First-principles data

crystal  space group  case  method  remark  result
amorphous silicon oxyfluoride (SiOF) whose F atomic fraction is 7% (represented by Si₃₆F₈O₆₈)  -  one HF molecule, guest in the most stable position of one cell, its centre 2.61 Å from the nearest atom of the empty glass, nearest guest–host pair H–O at 1.71 Å  PBE0-D3(BJ) on r2SCAN+rVV10 geometries  not checked against measurements; the glass is a bond-switching model  incorporation energy E_inc (free-gas reference, negative means bound) -0.36 eV
Si₄₄N₆₂H₂₆ supercell representing amorphous SiN:H with 20 at% H  -  one Ne atom, guest in the most stable position of one cell, its centre 2.18 Å from the nearest atom of the empty glass, nearest guest–host pair Ne–H at 2.26 Å  rev-vdW-DF2 on r2SCAN+rVV10 geometries  not checked against measurements; the glass is a bond-switching model  incorporation energy E_inc (free-gas reference, negative means bound) 0.12 eV
Ta₂N (tantalum heminitride)  P3̄1m, no. 162  substitutional Sn on the Ta site  r²SCAN  not checked against measurements  E_sol(Sn), μ_Sn = E_bulk(Sn), μ_Ta = E_bulk(Ta) 3.68 eV
an extra Zn atom in amorphous SiO2 of ordinary density, built by bond switching  -  charge 0, mean over cells' lowest sites  r²SCAN  not checked against measurements; the glass is a bond-switching model  formation energy with μ_Zn = E(bulk Zn) 1.39 eV; incorporation energy relative to an isolated Zn atom -0.08 eV
Ru₂Al₃  I4/mmm, no. 139  chlorine trapped by the aluminum vacancy, most favorable of the nonequivalent Al sites, Cl surrounded by 4 Ru and 5 Al, counting the cost of creating the vacancy, chemical potentials of Cl from gaseous Cl₂ and of Al from its elemental phase  PBEsol on rescaled r2SCAN geometries  not checked against measurements  dissolution energy neglecting zero-point vibrations 2.30 eV; energy of solution corrected for zero-point vibrations using r2SCAN frequencies 2.34 eV
CuAl₂ (copper dialuminide)  I4/mcm, no. 140  B interstitial defect, lowest-energy site, B coordinated by 5 Al and 2 Cu, referenced to α-rhombohedral B  PBEsol on rescaled r2SCAN geometries  not checked against measurements  dissolution energy neglecting zero-point vibrations 1.15 eV
TaC (tantalum(IV) carbide)  Fm3̄m, no. 225  chlorine trapped by the tantalum vacancy, Cl next to 5 Ta and 9 C, host C displaced off the lattice sites, including the vacancy's formation, Cl taken from Cl2 gas, removed Ta referred to the pure element  r2SCAN+rVV10 on rescaled r2SCAN geometries  not checked against measurements  dissolution energy neglecting zero-point vibrations 7.01 eV; energy of solution corrected for zero-point vibrations using r2SCAN frequencies 7.05 eV
amorphous phase of HfO₂  -  one Kr atom, guest in the most stable position of one cell, its centre 1.68 Å from the nearest atom of the empty glass, nearest guest–host pair Kr–O at 2.65 Å  rev-vdW-DF2 on r2SCAN+rVV10 geometries  not checked against measurements; a learned potential made the glass; bonds of the glass change  incorporation energy E_inc (free-gas reference, negative means bound) 2.36 eV
hydrogenated amorphous silicon carbon nitride (SiCN:H) with 39 at.% H (model composition Si₃₆N₂₂C₂₈H₅₄)  -  one Kr atom, guest in the most stable position of one cell, its centre 2.71 Å from the nearest atom of the empty glass, nearest guest–host pair Kr–H at 2.75 Å  r2SCAN+rVV10  not checked against measurements; the glass is a bond-switching model  incorporation energy E_inc (free-gas reference, negative means bound) -0.26 eV; zero-point energy correction to the solution energy 0.01 eV
interstitial Li in Si-rich a-SiN:H (13 at.% H)  -  charge state +1, E_F at midgap, averaged over the lowest-energy site of each cell  DD-PBE0 on r2SCAN geometries  not checked against measurements; the glass is a bond-switching model  incorporation energy relative to an isolated Li atom -2.59 eV
K atom inserted into amorphous Si₄O₅N₂  -  charge state +1, E_F at midgap, averaged over the lowest-energy site of each cell  r²SCAN  not checked against measurements; a learned potential made the glass  formation energy with μ_K = E(bulk K) -2.09 eV; incorporation energy relative to an isolated K atom -2.93 eV
extra La atom in OSG (SiCOH) in which one quarter of the bridges are CH₂  -  charge state +2, E_F at midgap, averaged over the lowest-energy site of each cell  HSE06 on r2SCAN geometries  not checked against measurements; the glass is a bond-switching model  incorporation energy relative to an isolated La atom -3.33 eV
low-density amorphous SiO₂ with a single Cu interstitial  -  charge state +1, E_F at midgap, averaged over the lowest-energy site of each cell  HSE06 on r2SCAN geometries  not checked against measurements; the glass is a bond-switching model  incorporation energy relative to an isolated Cu atom -1.62 eV
amorphous phase of TiO₂  -  one Ar atom, guest in the most stable position of one cell, its centre 1.79 Å from the nearest atom of the empty glass, nearest guest–host pair Ar–O at 2.58 Å  r2SCAN+rVV10  not checked against measurements; a learned potential made the glass; bonds of the glass change  incorporation energy E_inc (free-gas reference, negative means bound) 0.85 eV; zero-point energy correction to the solution energy 0.03 eV
TaN (tantalum(III) nitride)  P6̄m2, no. 187  F interstitial defect, most stable position, F coordination: 3 Ta + 6 N, F source: F₂(g)  r2SCAN+rVV10 on rescaled r2SCAN geometries  not checked against measurements  dissolution energy neglecting zero-point vibrations 0.81 eV; energy of solution corrected for zero-point vibrations using r2SCAN frequencies 0.90 eV
Mo atom inserted into amorphous HfAl₂O₅  -  net charge 0, mean of per-cell minimum-energy sites  r2SCAN+rVV10 on r2SCAN geometries  not checked against measurements; a learned potential made the glass; the glass settled further in some cells  formation energy with μ_Mo = E(bulk Mo) 4.12 eV; incorporation energy relative to an isolated Mo atom -1.86 eV